First-principles data

Formula & Space group & Functional & Remark & Result \\
\hline
Li5Br4F & R-3m & DFT (PBEsol) & doubtful: the cell is unstable against strain in DFT & elastic constant C11 17.20 GPa; elastic constant C12 64.77 GPa; elastic constant C13 17.64 GPa; elastic constant C33 54.64 GPa; elastic constant C44 15.48 GPa; Hill-averaged shear modulus GH 10.58 GPa \\
LaTaNbAu2 & I-4m2, tetragonal & hybrid DFT (HSE06) & doubtful: the cell is unstable against strain in DFT & elastic constant C11 110.2 GPa; elastic constant C12 139.4 GPa; elastic constant C13 108.7 GPa; elastic constant C33 158.0 GPa; elastic constant C44 42.35 GPa \\
MnNiPtAl & F-43m & DFT (PBEsol) & doubtful: the cell is unstable against strain in DFT & elastic constant C11 171.3 GPa; elastic constant C12 195.8 GPa; elastic constant C44 105.5 GPa \\
NaK2P & Fm-3m, cubic & PET-MAD-S 1.6 (machine-learned potential) & - & elastic constant C11 14.21 GPa; elastic constant C12 23.15 GPa; elastic constant C44 20.79 GPa \\
Rb3CrO3F3 & R3, rhombohedral & CHGNet 0.3.0+D3(BJ) (machine-learned potential) & - & elastic constant C11 32.04 GPa; elastic constant C12 31.90 GPa; elastic constant C13 21.77 GPa; elastic constant C33 39.21 GPa; elastic constant C44 9.62 GPa \\
CsCl3 & R-3m, rhombohedral & MACE-MPA-0+D3(BJ) (machine-learned potential) & - & elastic constant C11 13.87 GPa; elastic constant C12 11.73 GPa; elastic constant C13 10.93 GPa; elastic constant C33 12.21 GPa; elastic constant C44 -0.68 GPa \\
Ba2InBiO6 & R-3, rhombohedral & DFT (r2SCAN) & doubtful: the cell is unstable against strain in DFT & elastic constant C11 161.3 GPa; elastic constant C12 150.7 GPa; elastic constant C13 80.23 GPa; elastic constant C33 221.0 GPa; elastic constant C44 32.67 GPa \\
ordered GeS0.75Te0.25 & R3m, rhombohedral & DFT (PBEsol) & doubtful: the cell is unstable against strain in DFT & elastic constant C11 48.72 GPa; elastic constant C12 70.94 GPa; elastic constant C13 8.39 GPa; elastic constant C33 42.16 GPa; elastic constant C44 13.24 GPa \\
NaRbS & P4_2/mmc, tetragonal & DFT (PBEsol) & doubtful: the cell is unstable against strain in DFT & elastic constant C11 32.22 GPa; elastic constant C12 20.37 GPa; elastic constant C13 12.57 GPa; elastic constant C33 36.51 GPa; elastic constant C44 -7.24 GPa \\
Nb2As & I4/mmm, tetragonal & PET-OMat-S (machine-learned potential) & doubtful: the cell is unstable against strain in DFT & elastic constant C11 148.7 GPa; elastic constant C12 191.8 GPa; elastic constant C13 145.9 GPa; elastic constant C33 301.9 GPa; elastic constant C44 55.38 GPa \\
Pd4Zn2AgSn & P4/mmm & PET-OMAD-S (machine-learned potential) & - & elastic constant C11 229.6 GPa; elastic constant C12 72.83 GPa; elastic constant C13 130.8 GPa; elastic constant C33 186.4 GPa; elastic constant C44 52.21 GPa \\
NiAu2Zn & I-4m2 & MACE-MPA-0 (machine-learned potential) & - & elastic constant C11 139.7 GPa; elastic constant C12 144.7 GPa; elastic constant C13 117.2 GPa; elastic constant C33 173.2 GPa; elastic constant C44 35.39 GPa \\
PtNiCuAl3 & P3m1, trigonal & EAM (force field) & - & elastic constant C11 140.2 GPa; elastic constant C12 83.41 GPa; elastic constant C13 59.92 GPa; elastic constant C33 181.7 GPa; elastic constant C44 10.47 GPa \\
BaLu2S4 & Fd-3m, cubic & MACE-MPA-0 (machine-learned potential) & - & elastic constant C11 45.00 GPa; elastic constant C12 50.96 GPa; elastic constant C44 11.97 GPa \\
GaZn2Ge & R3m, rhombohedral & PET-OMat-S (machine-learned potential) & - & elastic constant C11 67.57 GPa; elastic constant C12 54.98 GPa; elastic constant C13 46.49 GPa; elastic constant C33 60.14 GPa; elastic constant C44 4.73 GPa \\
CaZr2Ag2 & I4/mmm, tetragonal & PET-OMAD-S (machine-learned potential) & - & elastic constant C11 52.21 GPa; elastic constant C12 86.69 GPa; elastic constant C13 60.71 GPa; elastic constant C33 114.8 GPa; elastic constant C44 19.53 GPa \\
PbGeAs2 & I-42d, tetragonal & DFT (r2SCAN) & doubtful: the cell is unstable against strain in DFT & elastic constant C11 104.2 GPa; elastic constant C12 54.02 GPa; elastic constant C13 35.38 GPa; elastic constant C33 33.04 GPa; elastic constant C44 16.96 GPa \\
potassium thioantimonite & R3m, rhombohedral & SevenNet-0 (machine-learned potential) & - & elastic constant C11 10.10 GPa; elastic constant C12 5.49 GPa; elastic constant C13 14.13 GPa; elastic constant C33 29.34 GPa; elastic constant C44 3.47 GPa \\
Hf3InN & Pm-3m, cubic & HISS & - & elastic constant C11 108.8 GPa; elastic constant C12 185.8 GPa; elastic constant C44 20.46 GPa \\
ordered Cs0.8Li0.2I & R-3m, rhombohedral & DFT (PBEsol) & - & elastic constant C11 10.99 GPa; elastic constant C12 10.85 GPa; elastic constant C13 10.46 GPa; elastic constant C33 20.32 GPa; elastic constant C44 9.26 GPa \\
ZnAlB4 & P6/mmm & MACE-MPA-0 (machine-learned potential) & doubtful: the cell is unstable against strain in DFT & elastic constant C11 400.2 GPa; elastic constant C12 175.8 GPa; elastic constant C13 114.8 GPa; elastic constant C33 367.9 GPa; elastic constant C44 -45.28 GPa \\
BaSb2O4 & R-3m & rVV10 & doubtful: the cell is unstable against strain in DFT & elastic constant C11 84.78 GPa; elastic constant C12 90.18 GPa; elastic constant C13 25.09 GPa; elastic constant C33 53.75 GPa; elastic constant C44 -4.25 GPa \\
LiAgO & F-43m, cubic & DFT (PBEsol) & doubtful: the cell is unstable against strain in DFT & elastic constant C11 134.2 GPa; elastic constant C12 61.27 GPa; elastic constant C44 -413.2 GPa \\
Ti6Ga2O & P-3m1, trigonal & N12 & doubtful: the cell is unstable against strain in DFT & elastic constant C11 35.33 GPa; elastic constant C12 305.1 GPa; elastic constant C13 77.79 GPa; elastic constant C33 273.3 GPa; elastic constant C44 38.17 GPa \\
TaAgGe2 & P4/nmm & PET-OMat-S (machine-learned potential) & - & elastic constant C11 128.1 GPa; elastic constant C12 162.5 GPa; elastic constant C13 94.57 GPa; elastic constant C33 149.9 GPa; elastic constant C44 50.27 GPa \\
AlLa3Y2 & P4/mmm, tetragonal & SevenNet-0 (machine-learned potential) & - & elastic constant C11 33.33 GPa; elastic constant C12 36.07 GPa; elastic constant C13 33.82 GPa; elastic constant C33 40.34 GPa; elastic constant C44 5.12 GPa \\
Li5Cl4F & R-3m, rhombohedral & DFT (PBEsol) & doubtful: the cell is unstable against strain in DFT & elastic constant C11 50.95 GPa; elastic constant C12 47.37 GPa; elastic constant C13 19.91 GPa; elastic constant C33 71.71 GPa; elastic constant C44 21.11 GPa \\
lithium aluminum disulfide & R-3m, rhombohedral & DFT (PBEsol) & doubtful: the cell is unstable against strain in DFT & elastic constant C11 112.5 GPa; elastic constant C12 30.31 GPa; elastic constant C13 19.69 GPa; elastic constant C33 186.9 GPa; elastic constant C44 -17.44 GPa \\
RbCl2F & P4/mmm, tetragonal & DFT-LDA & - & elastic constant C11 38.49 GPa; elastic constant C12 21.59 GPa; elastic constant C13 7.84 GPa; elastic constant C33 124.3 GPa; elastic constant C44 -0.86 GPa \\
ZnBiO2I & I4mm, tetragonal & MACE-MPA-0 (machine-learned potential) & doubtful: the cell is unstable against strain in DFT & elastic constant C11 103.3 GPa; elastic constant C12 46.88 GPa; elastic constant C13 -0.37 GPa; elastic constant C33 16.87 GPa; elastic constant C44 -20.09 GPa \\
ordered CoS0.5Te0.5 & P-4m2, tetragonal & hybrid DFT (HSE06) & doubtful: the cell is unstable against strain in DFT & elastic constant C11 242.0 GPa; elastic constant C12 42.69 GPa; elastic constant C13 68.35 GPa; elastic constant C33 119.3 GPa; elastic constant C44 -3.91 GPa \\
Na2CuNbS4 & I-42m, tetragonal & DFT (PBEsol) & - & elastic constant C11 49.74 GPa; elastic constant C12 34.79 GPa; elastic constant C13 33.17 GPa; elastic constant C33 63.90 GPa; elastic constant C44 -4.27 GPa \\